First-principles data

r2SCAN predicts that the (111) face of cubic B6Ni13Pt8Si2 (Fm-3m, cubic) (slab: large) has a r²SCAN adsorption energy of H2O of -0.49 eV, a r²SCAN adsorption energy of NH3 of -0.95 eV and an E_ads(H2O) − E_ads(NH3) (r2SCAN) of 0.45 eV.
r2SCAN gives tetragonal HgTiV2W4 (P4/nmm, tetragonal) a magnetization M of 0.0 μB per atom.
r2SCAN+U+rVV10 predicts that Ag15Co15In2Sb2O38 (P3) has a formation energy per atom of -1.0 eV atom⁻¹.
HSE06 gives trigonal Be4PoSe3 (P3m1, trigonal) a calculated band-gap energy of 1.8 eV.
r2SCAN+rVV10 gives the (11-20) face of rhombohedral LiMg4SbTe3 (R3m, rhombohedral) a specific surface energy of 0.5 J/m^2.
r2SCAN predicts that SrNdGaO4 (Aem2) (remark: 4f moments left out) has a magnetization M of 0.0 μB per atom.
r2SCAN+rVV10 gives trigonal AlAs3Ga2Ge3O18 (P321, trigonal) a magnetization M of 0.0 μB per atom.
r2SCAN gives Li8Ti12B32I (R-3m) a theoretical density of 3.30 g/cm^3, an E_compound − E_competing phases of 3 meV/atom, a cohesive energy per atom of 5.94 eV atom⁻¹ and an electronic DOS g(E_F) of 0.13 per eV per atom.
the study of a defect (r2SCAN+rVV10, against HSE06's band edges, with one trapped carrier's self-interaction removed) gives a sodium-for-cadmium substitution in monoclinic Be3Cd4S8Zn (Pc, monoclinic) a ΔE_f of the defect at midgap under optimal growth conditions for its formation of 0.16 eV.
r2SCAN+rVV10 gives orthorhombic Cd5Hg4S5Se4 (C222, orthorhombic) a formation energy per atom of -0.5 eV atom⁻¹.
r2SCAN+rVV10 gives the (310) face of orthorhombic Al2GaN3 (Cmc2_1, orthorhombic) a specific surface energy of 2.4 J/m^2.
r2SCAN gives the (001) surface of CaCoGa5 (P4/mmm) (no spin) a specific surface energy of 0.8 J/m^2.